First-principles data

Calculations on tetragonal GeMoSi in I4mm with r2SCAN+rVV10 yield a V/N of 14.1 Å³/atom.
Calculations on cubic Al₂Rh in Fm3̄m with MACE-MPA-0 (machine-learned potential) yield a V/N of 16.8 Å³/atom.
Calculations on orthorhombic BiO₂SeY in Cmcm with SevenNet-l3i5 (machine-learned potential) yield a V/N of 18.8 Å³/atom.
Calculations on tetragonal Al₂FeMn₂Ti₂V in P4̄m2 with MACE-MPA-0 (machine-learned potential) yield a V/N of 13.4 Å³/atom.
Calculations on Ni2Al in Pnma with GGA-PBEsol yield a V/N of 11.2 Å³/atom.
Calculations on monoclinic ordered ScAl₀.₅In₀.₅Se₃ in Cm with PET-MAD-S 1.6+D3(BJ) (machine-learned potential) yield a V/N of 24.2 Å³/atom.
With HSE06+D3(BJ), we obtain for monoclinic H₃I₆Sc₂Y in Cm a V/N of 23.1 Å³/atom.
Calculations on hexagonal CoMg₈ in P6̄2m with PET-OMat-S (machine-learned potential) yield a V/N of 20.9 Å³/atom.